Calculated properties

According to r2SCAN meta-GGA, BaMg7Zn5 (No. 44) has a formation energy of -0.12 eV per atom.

According to r²SCAN+rVV10, Ba3Ga2Se6 (C2/c) has a shortest Ga–Se bond length of 2.37 Å and a shortest Ba–Se bond length of 3.23 Å.

According to r²SCAN+rVV10, K2UZr2S6 (No. 12) has a total DOS at the Fermi energy calculated with SOC of 0.38 per eV per atom.

At the r2SCAN meta-GGA level, Y6RuCu5 (No. 65) shows a reflectance at a wavelength of 450 nm of 41 %, a reflectance at a wavelength of 550 nm of 44 %, a reflectance at a wavelength of 633 nm of 47 % and a reflectance at a wavelength of 650 nm of 48 %.

At the r2SCAN meta-GGA level, AgGa2Al9 (No. 123) shows a ρλ product along the least favorable axis of 8.87 ×10⁻¹⁶ Ω m².

At the r²SCAN+rVV10 level, Te2BrCl (No. 12) shows a hole effective mass m_h* at 11° from [001] of 1.1 mₑ, a m*_h,b of 1.8 mₑ and a hole effective mass at 11 degrees from the direction perpendicular to the bc plane of 2.5 mₑ.

According to r2SCAN meta-GGA, CaTa2Al4 (No. 139) has an electron occupation of the 5d subshell per tantalum atom of 4.2, an occupied Ta 5d band centre relative to E_F of -1.88 eV, an electron occupation of the 3p subshell per aluminum atom of 2.4 and an occupied Al 3p band centre relative to E_F of -2.80 eV.

At the r²SCAN+U level, ZnMnSiO5 (No. 2) shows an elastic stiffness constant C11 of 330 GPa, an elastic stiffness constant C12 of 106 GPa, an elastic stiffness constant C13 of 87.3 GPa, an elastic stiffness constant C22 of 248 GPa, an elastic stiffness constant C23 of 97.1 GPa and an elastic stiffness constant C33 of 237 GPa.

According to r2SCAN meta-GGA, NiGeAs (Pmn21) has a formation energy of -0.19 eV per atom.

According to r2SCAN meta-GGA, PtCd2Ga (No. 194) has a shortest Pt–Ga bond length of 2.53 Å and a minimum Cd–Cd interatomic distance of 2.88 Å.

At the r²SCAN+rVV10 level, KLiTcCl6 (P-31c) shows an electron effective mass for density of states calculations of 12 mₑ, a conduction band effective density of states N_c at room temperature of 1.1e+21 per cm³, a spacing of the two lowest conduction bands in the spin channel of the CBM of 0.00 eV, an effective mass (holes) of 12 mₑ, a hole DOS effective mass of 9.6 mₑ and an effective density of states in the valence band at room temperature of 7.4e+20 per cm³.

At the r2SCAN meta-GGA level, Ca5AgAl2 (No. 140) shows an average partial charge on calcium by Bader partitioning of 1.26 e, an average partial charge on silver by Bader partitioning of -2.15 e and an average partial charge on aluminum by Bader partitioning of -2.07 e.